According to PBEsol+DMFT, Ta$_4$Mo (space group #2) has a computed band-gap energy of 0.00 eV.
According to r2SCAN+D3(BJ), GeH3Cl (space group Cmc21) has a computed band-gap energy of 5.18 eV.
At the GGA-PBEsol level, RbScGeBr5Cl (space group P1) shows a K$_0$ of 13 GPa.
At the HSE level, Y$_2$Se$_3$ (space group #167) shows an enthalpy of formation of -2.14 eV atom⁻¹.
At the PET-OMat-S+D3(BJ) (machine-learned potential) level, Au2HPS4 (space group P1) (+3% biaxial strain in the (001) plane) shows a volume per atom of 21.0 Å^3/atom.
At the GGA-PBEsol level, Al2Se5 (space group I4/m) (+0.5% biaxial strain in the (001) plane) shows a static dielectric constant κ of 19.6.
At the vdW-DF-cx level, SnGeSi (space group #44) shows an enthalpy of formation of 0.24 eV atom⁻¹.
According to B3PW91, VCoSi (space group #216) has a computed band-gap energy of 1.85 eV.
According to GGA-PBEsol, SrGaH$_5$ (space group #4) has a computed smallest direct gap of 3.001 eV.
At the HISS level, BaCdO$_2$ (space group #152) (on the lattice of BaZnO2) shows a computed band-gap energy of 3.90 eV.
At the r²SCAN level, Ti$_5$W (space group #2) shows a D$_{calc}$ of 6.945 g/cm³, a mean NN distance of 2.659 angstrom, a cell length a of 2.848 angstrom, a unit-cell parameter b of 5.421 angstrom, a cell length c of 6.999 angstrom and a mean distance d$_{avg}$ of the 8 nearest atoms from the W site of 2.720 angstrom.
According to HSE06+D3(BJ), HfTiSe$_2$Te$_2$ (space group #6) (+1% biaxial strain in the (100) plane) has a computed band-gap energy of 0.00 eV.